Calculations on valence-band holes in LuSBr (space group Pmmn, no. 59) with r²SCAN with spin–orbit coupling yield a thermopower S with 1e+18 carriers/cm³ at 900 K of 688 uV/K, a thermopower S with 1e+19 carriers/cm³ at 900 K of 490 uV/K, a thermopower S with 1e+20 carriers/cm³ at 900 K of 299 uV/K and a thermopower S with 1e+21 carriers/cm³ at 900 K of 144 uV/K.